## amorphous ternary oxide containing gallium and zinc in a mole ratio of 1 to 2, O atom (neighbours Ga at 1.85 Å (which has 4 O), Ga at 1.91 Å (3 O), Zn at 1.94 Å (4 O); 3.21 Å from the defect) at an O vacancy (charge 0; the missing O was bonded to 3 Ga; nearest metals Ga at 1.4 Å, Ga at 1.7 Å, Ga at 2.4 Å, Zn at 3.4 Å and Zn at 3.7 Å)
r2SCAN with a full core hole results
remark: such values missed their lab check; a learned potential made the glass; includes a lasting rearrangement of the glass
O K-edge absorption onset shift relative to the same atom without the defect: -0.18 eV
shift in the center of gravity of the O K-edge absorption relative to the same atom without the defect: 0.09 eV

## amorphous mixed oxide of indium, gallium and zinc in the atomic proportions 1:4:1, O atom (neighbours Ga at 1.83 Å (which has 4 O), Ga at 1.90 Å (4 O), Zn at 2.00 Å (4 O); 2.4 Å from the defect) at an O vacancy (charge +2; the missing O was bonded to 2 Ga and 1 Zn; nearest metals Ga at 2.3 Å, Zn at 2.4 Å, Ga at 2.6 Å, Ga at 3.5 Å and Ga at 3.6 Å)
LAK with a full core hole on r2SCAN geometries results
remark: such values missed their lab check; a learned potential made the glass
O K-edge absorption onset shift relative to the same atom without the defect: 0.06 eV
shift in the center of gravity of the O K-edge absorption relative to the same atom without the defect: -0.24 eV

## amorphous mixed oxide of indium, gallium and zinc in the atomic proportions 2:3:1, O atom (neighbours Ga at 1.85 Å (which has 4 O), Ga at 1.91 Å (4 O), In at 2.29 Å (5 O); 1.82 Å from the defect) at an O vacancy (charge +2; the missing O was bonded to 1 In, 2 Ga and 1 Zn; nearest metals Ga at 1.9 Å, Ga at 2.2 Å, Zn at 2.3 Å, In at 2.7 Å and Ga at 3.0 Å)
LAK with a full core hole on r2SCAN geometries results
remark: such values missed their lab check; a learned potential made the glass
O K-edge absorption onset shift relative to the same atom without the defect: 0.11 eV
shift in the center of gravity of the O K-edge absorption relative to the same atom without the defect: -0.15 eV